Calculated properties

Compound  Symmetry  Case  Functional  Result
monoclinic CrS$_{6}$F$_{2}$  C2/m, #12  -  HSE06 hybrid DFT  clamped-ion dielectric permittivity ε(∞) 4.30; index of refraction (n) 2.07; birefringence Δn 0.301; reflectance R (hν < E$_{g}$) 0.122; electronic polarizability volume 20.8 Å³ per formula unit
tetragonal CsGdTe$_{4}$  P4/nbm, #125  evaluated at temperature T = 300 K  r²SCAN+rVV10  κ$_{ph}$ 1.1 W m⁻¹ K⁻¹; isotopically pure lattice thermal conductivity 1.1 W m⁻¹ K⁻¹; lattice thermal conductivity at a grain size of 100 nm 0.83 W m⁻¹ K⁻¹; phonon thermal diffusivity D$_{ph}$ 1.0 mm²/s; constant-volume volumetric heat capacity ρc_v 1.09 MJ/(m³ K); heat-capacity-weighted phonon–phonon linewidth in per cent of frequency 2.3
hexagonal Ca$_{3}$AuIn$_{3}$Ge$_{2}$  P-62m, #189  -  PBEsol + spin-orbit coupling  superconducting critical temperature T$_{c}$ at μ* = 0.10 0.00 K; superconducting critical temperature T$_{c}$ at μ* = 0.16 0.00 K
orthorhombic RbCu$_{2}$TaTe$_{4}$  Ama2, #40  p-type conduction  HSE06 + spin-orbit coupling  maximum S²σ/τ at 300 K 7.0 ×10¹⁰ W/(m K² s); maximum S²σ/τ at 600 K 17 ×10¹⁰ W/(m K² s); maximum S²σ/τ at 900 K 25 ×10¹⁰ W/(m K² s)